DFT results

* amorphous (SnO2)0.461(In2O3)0.212(SiO2)0.327: r2SCAN+rVV10 (remark: a learned potential made the glass; this method failed its lab check; its conductivities tend to be low) κAF at 100 K 0.383 W/mK, κAF at 150 K 0.500 W/mK, κAF at 200 K 0.578 W/mK, κAF at 250 K 0.631 W/mK, κAF at 400 K 0.717 W/mK, κAF at 500 K 0.744 W/mK
* amorphous Si0.72Mg0.28O0.86N0.57: r2SCAN+rVV10 (remark: a learned potential made the glass; this method failed its lab check; its conductivities tend to be low) κAF at 100 K 0.497 W/mK, κAF at 150 K 0.750 W/mK, κAF at 200 K 0.933 W/mK, κAF at 250 K 1.06 W/mK, κAF at 400 K 1.29 W/mK, κAF at 500 K 1.37 W/mK
* amorphous TiO2–SiO2 (72 mol% TiO2, 28 mol% SiO2): r2SCAN+rVV10 (remark: a learned potential made the glass; this method failed its lab check; its conductivities tend to be low) κAF at 600 K 1.25 W/mK
* amorphous Ge5Te76Se19 (at.%): r2SCAN+rVV10 (remark: a learned potential made the glass; this method failed its lab check; its conductivities tend to be low) κAF at 600 K 0.138 W/mK
* amorphous Te80Sb20: r2SCAN+rVV10 (remark: a learned potential made the glass; this method failed its lab check; its conductivities tend to be low) κAF at 100 K 0.153 W/mK, κAF at 150 K 0.158 W/mK, κAF at 200 K 0.161 W/mK, κAF at 250 K 0.162 W/mK, κAF at 400 K 0.163 W/mK, κAF at 500 K 0.163 W/mK
* amorphous Ge15As22Te63 (at.%): r2SCAN+rVV10 (remark: a learned potential made the glass; this method failed its lab check; its conductivities tend to be low) κAF at 600 K 0.130 W/mK
* amorphous Zn50Si30W20 oxide: r2SCAN+rVV10 (remark: a learned potential made the glass; this method failed its lab check; its conductivities tend to be low) κAF at 600 K 0.617 W/mK
* amorphous (TiO2)0.857(La2O3)0.143: r2SCAN+rVV10 (remark: a learned potential made the glass; this method failed its lab check; its conductivities tend to be low) κAF at 100 K 0.447 W/mK, κAF at 150 K 0.641 W/mK, κAF at 200 K 0.784 W/mK, κAF at 250 K 0.886 W/mK, κAF at 400 K 1.05 W/mK, κAF at 500 K 1.10 W/mK
* amorphous Si65N18C17 (ρ = 2.502 g/cm³): r2SCAN+rVV10 (remark: a learned potential made the glass; this method failed its lab check; its conductivities tend to be low) κAF at 600 K 0.981 W/mK
* amorphous (Al2O3)0.429(ZrO2)0.371(MgO)0.2: r2SCAN+rVV10 (remark: a learned potential made the glass; this method failed its lab check; its conductivities tend to be low) κAF at 600 K 1.45 W/mK
* amorphous (ZnO)0.722(Ga2O3)0.111(GeO2)0.167: r2SCAN+rVV10 (remark: a learned potential made the glass; this method failed its lab check; its conductivities tend to be low) κAF at 100 K 0.465 W/mK, κAF at 150 K 0.592 W/mK, κAF at 200 K 0.672 W/mK, κAF at 250 K 0.725 W/mK, κAF at 400 K 0.807 W/mK, κAF at 500 K 0.831 W/mK
* amorphous Ga7Ge35Se58 (at.%): r2SCAN+rVV10 (remark: a learned potential made the glass; this method failed its lab check; its conductivities tend to be low) κAF at 600 K 0.188 W/mK
* amorphous (SiO2)0.615(MgO)0.344(Al2O3)0.042: r2SCAN+rVV10 (remark: a learned potential made the glass; this method failed its lab check; its conductivities tend to be low) κAF at 100 K 0.486 W/mK, κAF at 150 K 0.698 W/mK, κAF at 200 K 0.844 W/mK, κAF at 250 K 0.946 W/mK, κAF at 400 K 1.12 W/mK, κAF at 500 K 1.18 W/mK
* amorphous Al2O3–La2O3 (59 mol% Al2O3, 41 mol% La2O3): r2SCAN+rVV10 (remark: a learned potential made the glass; this method failed its lab check; its conductivities tend to be low) κAF at 600 K 0.968 W/mK
* amorphous Si58Mg42 oxide: r2SCAN+rVV10 (remark: a learned potential made the glass; this method failed its lab check; its conductivities tend to be low) κAF at 600 K 1.26 W/mK
* amorphous Ge34Te45Se21 (at.%): r2SCAN+rVV10 (remark: a learned potential made the glass; this method failed its lab check; its conductivities tend to be low) κAF at 600 K 0.142 W/mK
* amorphous Sn64Ga27Mg9 oxide: r2SCAN+rVV10 (remark: a learned potential made the glass; this method failed its lab check; its conductivities tend to be low) κAF at 600 K 0.949 W/mK
* amorphous Ge50Te21Se29 (at.%): r2SCAN+rVV10 (remark: a learned potential made the glass; this method failed its lab check; its conductivities tend to be low) κAF at 600 K 0.187 W/mK
* amorphous B10C43H32Si15 (ρ = 2.327 g/cm³): r2SCAN+rVV10 (remark: a learned potential made the glass; this method failed its lab check; its conductivities tend to be low) κAF at 600 K 1.27 W/mK
* amorphous (ZrO2)0.639(La2O3)0.19(Y2O3)0.17: r2SCAN+rVV10 (remark: a learned potential made the glass; this method failed its lab check; its conductivities tend to be low) κAF at 100 K 0.436 W/mK, κAF at 150 K 0.605 W/mK, κAF at 200 K 0.721 W/mK, κAF at 250 K 0.799 W/mK, κAF at 400 K 0.914 W/mK, κAF at 500 K 0.947 W/mK
* amorphous (Ta2O5)0.595(Nb2O5)0.162(ZrO2)0.198(La2O3)0.045: r2SCAN+rVV10 (remark: a learned potential made the glass; this method failed its lab check; its conductivities tend to be low) κAF at 600 K 0.851 W/mK
* amorphous (Al2O3)0.299(ZnO)0.507(In2O3)0.194: r2SCAN+rVV10 (remark: a learned potential made the glass; this method failed its lab check; its conductivities tend to be low) κAF at 100 K 0.423 W/mK, κAF at 150 K 0.578 W/mK, κAF at 200 K 0.690 W/mK, κAF at 250 K 0.769 W/mK, κAF at 400 K 0.897 W/mK, κAF at 500 K 0.936 W/mK
* amorphous Al0.56Hf0.29La0.15O1.34N0.2: r2SCAN+rVV10 (remark: a learned potential made the glass; this method failed its lab check; its conductivities tend to be low) κAF at 100 K 0.360 W/mK, κAF at 150 K 0.525 W/mK, κAF at 200 K 0.655 W/mK, κAF at 250 K 0.753 W/mK, κAF at 400 K 0.919 W/mK, κAF at 500 K 0.973 W/mK
* amorphous (SiO2)0.83(K2O)0.17: r2SCAN+rVV10 (remark: a learned potential made the glass; this method failed its lab check; its conductivities tend to be low) κAF at 100 K 0.353 W/mK, κAF at 150 K 0.462 W/mK, κAF at 200 K 0.538 W/mK, κAF at 250 K 0.595 W/mK, κAF at 400 K 0.700 W/mK, κAF at 500 K 0.739 W/mK
* amorphous Sn79Ga21 oxide: r2SCAN+rVV10 (remark: a learned potential made the glass; this method failed its lab check; its conductivities tend to be low) κAF at 100 K 0.447 W/mK, κAF at 150 K 0.605 W/mK, κAF at 200 K 0.717 W/mK, κAF at 250 K 0.797 W/mK, κAF at 400 K 0.923 W/mK, κAF at 500 K 0.962 W/mK
* amorphous (SnO2)0.66(MgO)0.25(SiO2)0.09: r2SCAN+rVV10 (remark: a learned potential made the glass; this method failed its lab check; its conductivities tend to be low) κAF at 100 K 0.424 W/mK, κAF at 150 K 0.576 W/mK, κAF at 200 K 0.682 W/mK, κAF at 250 K 0.755 W/mK, κAF at 400 K 0.870 W/mK, κAF at 500 K 0.905 W/mK
* amorphous B37N31Si17H15 at 2.636 g/cm³: r2SCAN+rVV10 (remark: a learned potential made the glass; this method failed its lab check; its conductivities tend to be low) κAF at 600 K 1.61 W/mK
* amorphous Si85B15 at 2.456 g/cm³: r2SCAN+rVV10 (remark: a learned potential made the glass; this method failed its lab check; its conductivities tend to be low) κAF at 100 K 0.442 W/mK, κAF at 150 K 0.585 W/mK, κAF at 200 K 0.668 W/mK, κAF at 250 K 0.717 W/mK, κAF at 400 K 0.781 W/mK, κAF at 500 K 0.798 W/mK
* amorphous HfO2–TiO2–SiO2 (77 mol% HfO2, 13 mol% TiO2, 10 mol% SiO2): r2SCAN+rVV10 (remark: a learned potential made the glass; this method failed its lab check; its conductivities tend to be low) κAF at 100 K 0.381 W/mK, κAF at 150 K 0.530 W/mK, κAF at 200 K 0.645 W/mK, κAF at 250 K 0.730 W/mK, κAF at 400 K 0.870 W/mK, κAF at 500 K 0.915 W/mK
* amorphous Si21Te79 (at.%): r2SCAN+rVV10 (remark: a learned potential made the glass; this method failed its lab check; its conductivities tend to be low) κAF at 600 K 0.116 W/mK
* amorphous HfO2–TiO2–ZrO2 (51 mol% HfO2, 35 mol% TiO2, 14 mol% ZrO2): r2SCAN+rVV10 (remark: a learned potential made the glass; this method failed its lab check; its conductivities tend to be low) κAF at 100 K 0.409 W/mK, κAF at 150 K 0.587 W/mK, κAF at 200 K 0.724 W/mK, κAF at 250 K 0.825 W/mK, κAF at 400 K 0.991 W/mK, κAF at 500 K 1.04 W/mK
* amorphous Ga14Ge27Si13Te46 (at.%): r2SCAN+rVV10 (remark: a learned potential made the glass; this method failed its lab check; its conductivities tend to be low) κAF at 100 K 0.143 W/mK, κAF at 150 K 0.151 W/mK, κAF at 200 K 0.154 W/mK, κAF at 250 K 0.156 W/mK, κAF at 400 K 0.158 W/mK, κAF at 500 K 0.158 W/mK